When ScCu7O12 (Im-3, No. 204) ((110) in-plane biaxial strain of +1.5%) is calculated with r2SCAN, the ρ is 6.002 g/cm3, the mean nearest-neighbour (NN) spacing is 1.911 Å, the minimum first-shell distance around O is 1.851 Å, the maximum distance from O to its first-shell neighbors is 1.961 Å and the ε_⊥ (normal to the (110) plane) is -1.476 %. We ran TM on YTiMoIr2 (I-4m2, No. 119) and found that its volume per atom is 19.0 Å³/atom.